DFT results

MnIr5 (010) (Cmmm), d_slab = 11.4 Å by GGA-PBEsol => mean distance to the closest neighbouring atom 2.601 Å, film thickness t from the outermost nuclear positions 9.237 Å, minimum interatomic distance 2.560 Å